Simulation summary

Within RPBE-D3//r²SCAN+rVV10, MgCp2 adsorbed on hydroxylated α-Al2O3(0001), with 15.3 bridging OH per nm² (molecular adsorption, coverage 0.73 nm⁻²) (remark: not checked against measurements; partly dissociated, with a bond stretched by over 18%) is found to have an E_ads (negative for stable adsorption) of -1.44 eV.
An O atom (bonded to 4 In; 3.34 Å from the defect) at an O vacancy holding one H (charge -1; as H on metal; the missing O was bonded to 3 In; nearest metals In at 1.7 Å, In at 1.9 Å, In at 2.2 Å, In at 3.3 Å and In at 3.7 Å) in amorphous In-Zn mixed oxide with a molar In-to-Zn ratio of 2:1 was studied in LAK on r²SCAN geometries (remark: such values missed their lab check; a learned potential made the glass; it may ionize in a larger cell; metals trap two of the electrons, and in HSE06 such forms are almost never as stable as charge +1; the sign means little, as η is near 1), where its C_Q(¹⁷O) equals -1.96 MHz.
Within LDA on r²SCAN+rVV10 geometries, a free-standing (101) film of 6 cation layers cut from tetragonal (P42/nmc) Hf0.5Zr0.5O2 (indexed on a 3.6 × 3.6 × 5.2 Å cell, Hf and Zr in alternate planes, bare, doped with 1 Mg for Hf and 1 O vacancy per 45 Å² cell, dopants in the second cation layer) (remark: not checked against measurements; the doped film is only metastable) is found to have an energy of solution of Mg from B1 MgO, releasing monoclinic HfO₂ of 0.210 eV per Mg and a ΔE_vac(doped) − ΔE_vac(undoped) with ΔE_vac taken as dopant-side face minus far face of -0.92 eV.
Within finite-field PBEsol, those unreacted N-H bonds that were held in place (12 per cell) around the step N-H* + SiMe3(NMe2) → N-SiMe3* + HNMe2 on (101̄0) surface of AlN with one NH₂ group bonded to each outermost aluminum and one hydrogen atom to each outermost nitrogen (A_cell = 0.9 nm²) (remark: not checked against measurements; the product may have lower forms; each bond is taken as a local mode) is found to have a ΣI_IR of their stretches (after the step, E ∥ surface normal) of 95 km/mol.
Within r²SCAN, a Zn atom (bonded to 4 O; 2.60 Å from the defect) at interstitial H (charge +1; as a hydroxyl; nearest metals Zn at 2.3 Å, Zn at 2.3 Å, Zn at 2.6 Å, Zn at 2.6 Å and Zn at 2.7 Å) in amorphous In-Zn mixed oxide with a molar In-to-Zn ratio of 1:5 (remark: such values missed their lab check; a learned potential made the glass) is found to have a QCC C_Q for Zn-67 of 17.2 MHz and a quadrupolar asymmetry of 0.48.
the gas-phase addition Mo((CH3)3CN)2Cl2 + H2O → Mo((CH3)3CNH)((CH3)3CN)(OH)Cl2 was studied in ωB97M-V//ωB97X-D3(BJ) (remark: not checked against measurements), where its enthalpy barrier at 298 K with respect to the free reactants on the singlet potential energy surface equals 43.5 kJ/mol.
a parallel bilayer of CdI2-type ZnBr2 on ZrSe2 with its upper layer shifted 5/6 of the cell's long diagonal from AbC CaB stacking (sites lettered from the bottom, anions in capitals, strained to a common lattice, AbC AbC is at 1/3) was studied in r²SCAN+rVV10 (remark: not checked against measurements), where its E − E(AbC AbC) equals 43.54 meV per unit cell, its interlayer gap Δz between the interfacial atomic planes equals 3.558 angstrom and its electrostatic potential difference (vacuum above minus vacuum below) equals 99.3 mV.
The band of the Hf-O stretch of O bonded to Hf and In (mixed with the motion of the slab's own bonds; one mode per cell) at the reacting site after the step Hf-O-H* + InMe3 → Hf-O-InMe2* + CH4 (earlier: HfCl4 binds at O-H and loses Cl as HCl, then H2O replaces the grafted group's Cl with OH, releasing HCl (three times)) on hydroxylated (101) face of α-cristobalite SiO₂ with 4.9 OH nm⁻² present as single silanols (A_cell = 1.6 nm²) was studied in rev-vdW-DF2 (remark: such values missed their lab check in r2SCAN+rVV10; the product may have lower forms; less sure, as it couples to atoms that were held), where its wave number (harmonic) equals 659 cm-1.